TmRu₂Ge₂ (No. 139); DFT-r2SCAN; compression modulus 154 GPa
Er2Te4O11 (C2/c); DFT-r2SCAN; compression modulus 65 GPa
Sr5Ga2Bi (I4/mcm); r2SCAN+rVV10; compression modulus 29 GPa
Ti₃NbIn₂N₂ (No. 156); DFT (LDA); compression modulus 167 GPa
Sc₃Zr₂In₃ (No. 71); DFT-r2SCAN; compression modulus 79 GPa
ThGeTe (No. 139); DFT-r2SCAN; compression modulus 78 GPa
Mg6Cu2In (P-62m); DFT-r2SCAN; compression modulus 54 GPa
KMgSb (No. 129); r2SCAN+rVV10; compression modulus 27 GPa
TaV₂W₂Si₁₀ (No. 5); DFT-r2SCAN; compression modulus 208 GPa
Ca₂PtO₄ (No. 55); DFT-r2SCAN; compression modulus 132 GPa
NdNi₂Al₃ (No. 191); DFT-r2SCAN; compression modulus 117 GPa
Sc₅Se₄S (No. 87); DFT-r2SCAN; compression modulus 86 GPa